Simulation summary

Within r2SCAN, Ir substituting for Rh in RhPt3 in I4/mmm (1 in 8) is found to have a DOS within ~0.4 eV of EF of 1.528 states/eV per atom.
Within HSE06, the (010) surface of NbWMo₄ in Cmm2 (8.9 Å thick) (remark: doubtful: it includes the strain energy of another functional's geometry) is found to have a γ_surf of 3.23 J/m².
Within r²SCAN+D3(BJ), a 2D sheet of ordered In₀.₃₇₅Ga₀.₆₂₅Se₀.₅S₀.₅ in Pm (1L) is found to have a mh* (harmonic average over directions) of 2.915 mₑ.
Within PBEsol, Mg₇InSn₂ in I4/mmm is found to have a K0 of 42 GPa.
Within HSE06, a neutral Ni vacancy in WPt2Ni2 in C2/m (30-atom cell, from the pure elements) (remark: doubtful: it includes the strain energy of another functional's geometry) is found to have a defect formation enthalpy ΔHf of 1.59 eV.
Within r2SCAN, Sc₅CuSe₂S₆ in R3m is found to have a mh* (harmonic average over directions) of 1.089 mₑ and an alloy formation enthalpy from the F4̄3m parent compounds Sc₅CuS₈ and Sc₅CuSe₈ of 3.962 meV atom⁻¹.
Within PBEsol, a chromium substitutional on nickel (Cr(Ni)) in Ni₂VPO₇ in Cm (substituted fraction x = 1/6) is found to have a total spin moment ms of the cell of 12 μ_B.
Within r²SCAN+rVV10, PbSnTe₂ in P2₁/m is found to have a lattice constant a of 6.422 Å, a lattice parameter b of 4.539 Å, a cell length c of 9.088 Å, a density ρ of 7.286 g/cm^3, a ⟨dNN⟩ of 3.181 Å and an average bond length from Te to its 5 closest atoms of 3.204 Å.